Calculated properties

We ran DLPNO-CCSD(T)/CBS//B3LYP-D4 plus ωB97M-V/SMD solvation on HF-induced Al–O bond scission in Al(OH)2(H2O)-OSi(OH)3 (a cluster representing aluminum silicate) in water (1 M etchant, 3 more waters treated explicitly, bond from the metal to the incoming group forms first) (remark: this method missed its lab check; includes the metal's uptake of water; the metal may hold too few waters; forms with a further bridge, which can be much lower, were left out) and found that its product-complex free energy at 25 °C, referenced to the free reactants is -22.3 kJ/mol.